Relaxed structures from a DFT study of the gas-phase protolysis Rh(C2H4)2(acac) + HBr → Rh(C2H4)2Br + Hacac; Hacac: acetylacetone (enol), acac: acetylacetonate

They can include metastable forms and fragments. Learned potentials proposed many of the starting structures.

The products' complex (1 Br, 9 C, 16 H, 2 O and 1 Rh atoms, singlet), relaxed in ωB97X-D3(BJ):
29
pbc="F F F"
Rh 0.967 1.226 0.72
C -0.609 2.557 0.303
H -0.579 3.47 0.905
H -1.539 1.984 0.39
C 0.196 2.427 -0.836
H 0.866 3.236 -1.139
H -0.11 1.759 -1.65
C 1.811 2.681 1.988
H 2.069 2.171 2.92
H 1.166 3.559 2.092
C 2.617 2.526 0.857
H 2.612 3.279 0.064
H 3.508 1.893 0.903
C -3.038 -3.631 -0.242
H -2.716 -4.359 -0.996
H -4.043 -3.257 -0.492
H -3.105 -4.124 0.741
C -2.09 -2.479 -0.148
O -2.449 -1.566 0.735
C -0.943 -2.373 -0.904
H -0.696 -3.167 -1.607
C -0.048 -1.266 -0.755
C 1.245 -1.225 -1.508
H 2.044 -1.462 -0.787
H 1.435 -0.203 -1.867
H 1.265 -1.94 -2.34
O -0.338 -0.324 0.035
Br 2.245 -0.528 1.89
H -1.743 -0.864 0.728
